Simulation summary

At the HSE06 ΔSCF on r²SCAN+rVV10 geometries level, a Zr atom (in C13H17O4Zr; bonded to O and 6 C, and to O of the surface) of the adsorbed product of the step O-Zr(MeCp)2(OMe)* + O3 → O-Zr(MeCp)(OMe)(MeCpO3)* (earlier: Zr(MeCp)2Me(OMe) binds at O-H and loses Me as CH4) on hydroxylated α-cristobalite SiO2(101) (single silanols, 4.9 OH/nm²) (coverage = 0.61/nm2) (remark: not checked against measurements; the product may have lower forms; less sure for a transition metal in a compound) shows a core-level Zr 3d5/2 binding-energy shift (relative to Zr bonded to O and 11 C in gaseous Zr(MeCp)2Me(OMe)) of 1.49 eV. At the DD-PBE0 on HSE06 geometries level, the (Si_Zr–Ga_Zr) defect complex in monoclinic ZrO2 (charge 0, spin 1/2, about C1 symmetry, nucleus: O with 1 O at 2.13 Å and 3 Zr at 2.16 to 2.22 Å, with the most spin) (remark: a lower, rearranged state exists) shows an isotropic hyperfine parameter a for ¹⁷O of -78.5 MHz, a ¹⁷O dipolar hyperfine coupling T (A∥ = a_iso + 2T) of -90.1 MHz, a quadrupolar coupling constant χ of oxygen-17 of -8.00 MHz and an atomic spin population (Voronoi partitioning) of 0.560 electrons.